r²SCAN+rVV10 gives the reaction Si-O + HBr → Si-Br + H-O of one molecule with one Si-O bond in bridged organosilica glass (SiCOH) with 25% CH<sub>2</sub> and 75% O bridges (simulated as Si<sub>32</sub>C<sub>16</sub>O<sub>48</sub>H<sub>32</sub>) (initial state with the molecule adjacent, one site selected for a low TS, site geometry: d(Si–O) = 1.63 Å, ∠Si–O–Si = 130°, neighbors: 3 O + 1 C (attacked Si), 2 Si (leaving O)) (remark: the glass is a bond-switching model) a leaving-group distance d(Si–O_lg) at the attacked Si of 1.65 Å, a distance between the attacked Si and the Br of the molecule of 4.09 Å, a distance between the attacking molecule's bromine and the transferring hydrogen of 1.44 Å and a d(O_leaving–H_transferred) of 2.07 Å.
CCSD(T)//ωB97X-D3(BJ) predicts that dissociative ionization of gas-phase HfH<sub>3</sub> by electron impact to give HfH<sub>2</sub>⁺ + H + 2e⁻ (remark: not checked against measurements) has a thermochemical threshold E<sub>th</sub>(0 K) of 10.21 eV.
ωB97M-V//ωB97X-D3(BJ) predicts that the gas-phase dissociative ionization e⁻ + WOF4(OMe2) → WF4(OMe2)⁺ + O + 2 e⁻ (remark: not checked against measurements) has a thermochemical threshold E<sub>th</sub>(0 K) of 14.41 eV.
r²SCAN-D4//PBE0-D3(BJ) gives the gas-phase reaction Li(NMe2) → Li + NMe2 (remark: not checked against measurements) a bond strength as the dissociation enthalpy at T = 298 K of 213.3 kJ mol⁻¹.
HSE06 predicts that Ga on Si's site next to interstitial Fe in diamond cubic Si in Fd-3m (charge +1, spin 2, about Cs symmetry, nucleus: Fe with 1 Ga at 2.43 Å and 9 Si at 2.46 to 2.89 Å, part of the defect and with the most spin) (remark: transition-metal guests' couplings missed their lab check; the orbital term is left out, and may be large) has a ⁵⁷Fe hyperfine coupling constant A<sub>1</sub> (principal values A<sub>1</sub>, A<sub>2</sub>, A<sub>3</sub> in order of increasing magnitude) of -7.83 MHz, a ⁵⁷Fe principal HFCC (middle of the three by magnitude) of -11.0 MHz, a largest-magnitude principal value of the ⁵⁷Fe hyperfine tensor of -19.4 MHz and a core-polarization contribution to the ⁵⁷Fe isotropic hyperfine coupling constant of -26.2 MHz.
HSE06 gives polar orthorhombic (Pca21) HfO2 with Ba on 6.25% of the cation sites and compensating vacancies on 3.12% of the O sites (stress-free, one quasi-random Hf30Ba2O62 cell) (remark: not checked against measurements) a Hill-averaged bulk modulus of 182 GPa and a G<sub>VRH</sub> of 98 GPa.
rev-vdW-DF2 predicts that the surface reaction SiH<sub>2</sub>Cl_ads → SiH<sub>2</sub>_ads + Cl_ads on single-crystal W(110) (remark: not checked against measurements) has a ΔE<sub>rxn</sub> (species adsorbed separately) of -0.80 eV.
r²SCAN with HSE06 band edges predicts that La<sub>Y</sub> in rhombohedral yttrium oxyfluoride (at the chemical-potential limit giving the lowest formation energy, Δμ(La) = 0 eV, Δμ(Y) = -0.19 eV (elemental references)) (remark: not checked against measurements) has an E<sub>form</sub> at the VBM (q = 0) of 0.34 eV, an E<sub>form</sub> at the VBM (q = -1) of 6.42 eV and a midgap formation energy of 0.34 eV.
LAK + Landauer transport gives the (101) twin boundary in MnP-type NiSi (remark: the same calculation in r2SCAN missed its lab check on pure metals' clean boundaries; a lower structure may exist) an ASR (area-specific resistance) of 1.71 fΩ m², an average electron reflection coefficient of 51.5 % and a G/A (Landauer) of 0.3002 ×10¹⁵ S/m².
B2GP-PLYP-D3(BJ)//ωB97X-D3(BJ) predicts that the gas-phase dissociative electron attachment e⁻ + SbH2Et → SbHEt⁻ + H (remark: not checked against measurements) has a thermochemical threshold E<sub>th</sub>(0 K) of 1.65 eV.
r²SCAN ΔSCF gives an N atom (bonded to 5 Ti at 2.07 to 2.19 Å and 1 La at 2.85 Å; bonded to the added La; in the electrode's outer plane against the amorphous HfO2) at La on Hf's site (2.9 Å into the amorphous HfO2 from the electrode's outer plane) in a stack of pair of (001) TiN electrodes separated by amorphous HfO<sub>2</sub> and amorphous SiO<sub>2</sub> (stack enriched in O by 1.7 atoms/nm²) (remark: atoms' shifts narrowly missed their lab check; one small model of the interface; includes a wider rearrangement of the stack) a Fermi-level-referenced N 1s binding energy (calibrated with one measured line) of 396.78 eV and a N 1s CLS vs. the average BE in the defect-free electrode interior of -0.39 eV.
GGA-PBEsol predicts that the band of the Ge-O stretch of O bonded to Ge and Mo (mixed with the skeletal bend at Mo bonded to Cl and three O; one mode per cell) at the reacting site after the step O-H* + MoO2Cl2 → O-MoO2Cl* + HCl on Ge(100)-(2×1), with one OH and one H on each dimer, and every OH on the same side of the row (1.3 nm² cell) (remark: not checked against measurements; the product may have lower forms) has an absolute IR intensity A per cell (E-field perpendicular to the surface) of 0.5 km/mol.
optB88-vdW//rev-vdW-DF2 predicts that the reaction Ti(N(CH3)2)2(NH2)Cl2* → Ti(N(CH3)2)2(NH2)Cl* + Cl* on N/Ti-terminated TiN(100) (remark: this method puts whole depositions too far uphill) has a ΔE<sub>rxn</sub> (species adsorbed separately) of -0.13 eV.
HSE06 predicts that N on O's site next to N on O's site in α-Al2O3 in R-3c (charge +1, spin 1/2, about C1 symmetry, nucleus: O with 4 Al at 1.83 to 2.03 Å, 2.87 Å from the atom with the most spin) has a N<sub>p</sub>↑ − N<sub>p</sub>↓ in the atom's PAW sphere of 0.013 electrons.
HSE06 predicts that C_i near the SiO<sub>2</sub>/4H-SiC interface on the polar c-plane faces (6.8 Å into 4H-SiC from interface 1 (Si-face (0001), SiO<sub>2</sub>/4H-SiC), 1 C + 2 Si bonds at q = +2, 1 C + 3 Si bonds at q = -2) (remark: one site in one model; this method missed its lab check) has an A<sub>iso</sub>(C-13) at the site of maximum spin density, q = +1 of 18.6 MHz.
PBEsol ΔSCF on r²SCAN+rVV10 geometries gives an Os atom (bonded to 10 C) of gaseous bis(cyclopentadienyl)osmium (OsCp2) (isolated molecule) (remark: its lab check passed, but lacked some of these elements; its calibration, in a metal, may not carry over; less sure for a transition metal in a compound) an Os 4f7/2 binding energy (referenced to the vacuum level, calibrated to one measured line) of 56.00 eV.
r²SCAN on HSE06 geometries gives Cu<sub>Ga</sub> in wurtzite gallium nitride (charge -1, spin 1/2, about Cs symmetry, nucleus: Ga with 4 N at 1.92 to 1.96 Å, 3.17 Å from the atom with the most spin, mean of 3 alike) (remark: the isotropic part lacks core polarization; in a test radical the isotropic part was over 25% off the all-electron value) a gallium-69 contact hyperfine constant of 14.1 MHz and a ⁶⁹Ga anisotropic hyperfine parameter b (A∥ = a + 2b) of 2.89 MHz.
ωB97M-V//ωB97X-D3(BJ) gives removal of a neutral AsH<sub>3</sub> fragment from SnCl<sub>2</sub>(AsH<sub>3</sub>)⁺ in vacuum to leave SnCl<sub>2</sub>⁺ (remark: not checked against measurements) a 0 K dissociation energy of 1.50 eV.
r²SCAN ΔSCF on HSE06 geometries predicts that a Ga atom (bonded to 4 O at 1.86 to 1.93 Å and 1 F at 1.91 Å; bonded to the added F; 0.8 Å into the amorphous InGaZnO4 from the interface) at an O vacancy with added F (charge +1; 2.3 Å into the amorphous InGaZnO4 from the interface) in a stack of bilayer of a-Al<sub>2</sub>O<sub>3</sub> on top of a-InGaZnO<sub>4</sub> (remark: atoms' shifts narrowly missed their lab check; one small model of the interface) has a Ga 2p core-level shift with respect to the mean binding energy in the interior of a-InGaZnO<sub>4</sub> without the defect of 0.50 eV.
GGA-PBEsol predicts that bismuth cluster (n = 5) on a bare TaN(100) substrate in the distorted cubic phase (lowest-energy flat-lying configuration) (remark: a soft, vacancy-free slab, unlike the real crystal) has a minimum intra-cluster Bi-Bi bond length of 2.98 Å, a closest contact with a surface Ta atom of 2.87 Å, a net Bader charge of the cluster of -0.88 e, a net Hirshfeld spin moment of the cluster of 0.0 μ_B and an adhesion energy relative to the free cluster frozen in its supported geometry (positive = bound) of 8.11 eV.
scalar-relativistic r²SCAN predicts that an isolated pair of neutral Be and Ca atoms (lowest electronic state found, the interaction energy over the bare nuclei's repulsion) (remark: not checked against measurements) has a Coulomb screening factor for atoms 0.3 Å apart of 0.222, a Coulomb screening factor for atoms 0.35 Å apart of 0.180, a Coulomb screening factor for atoms 0.4 Å apart of 0.148, a Coulomb screening factor for atoms 0.45 Å apart of 0.124, a Coulomb screening factor for atoms 0.5 Å apart of 0.105 and a Coulomb screening factor for atoms 0.6 Å apart of 0.0800.
HSE06 on r²SCAN geometries predicts that an O atom (bonded to 3 In; to 3 In and 1 Zn without the defect; 3.64 Å from the defect) at an O vacancy (charge +2; the missing O was bonded to 2 In and 1 Zn; nearest metals In at 2.0 Å, In at 2.1 Å, Zn at 2.8 Å, Zn at 3.5 Å and Ga at 3.6 Å) in amorphous form of InGaZnO<sub>4</sub> (remark: such values missed their lab check; a learned potential made the glass; includes a lasting rearrangement of the glass) has a ¹⁷O quadrupole coupling constant (C_Q) of 2.47 MHz.
r²SCAN predicts that a Ga atom (bonded to 4 O; 2.54 Å from the defect) at interstitial H (charge -1; as H on metal; nearest metals In at 1.8 Å, In at 2.1 Å, Zn at 2.5 Å, Ga at 2.5 Å and Zn at 3.2 Å) in amorphous oxide with a metal composition of In:Ga:Zn = 4:2:3 (remark: not checked against measurements; a learned potential made the glass; usually not the lowest form at this charge; without the cell's charged background, about 0.2 eV higher per unit of positive charge; with the core hole its sign may differ) has a Ga 1s binding energy shift without final-state effects, relative to the Ga average in the defect-free film of 0.13 eV and a ΔE<sub>B</sub>(Ga 1s, initial state) with respect to the same site in the defect-free cell of -0.09 eV.
r²SCAN predicts that oxygen interstitial in a-In<sub>2</sub>O<sub>3</sub> (charge 0, as a peroxide ion, with O bonded to In at 2.24 Å, In at 2.37 Å, In at 2.47 Å, and O bonded to In at 2.28 Å, In at 2.29 Å, In at 2.31 Å) (remark: a learned potential made the glass) has a length of the O-O bond of 1.516 Å, a largest harmonic vibrational wavenumber with only the defect atoms free to move of 848 cm-1 and a mean atoms-in-molecules (AIM) charge of that oxygen of -0.73 e.